With DFT (r2SCAN), we obtain for monoclinic Cd₃CsLiO₄ (space group Pm) a total magnetic moment per atom of 0.00 μB per atom.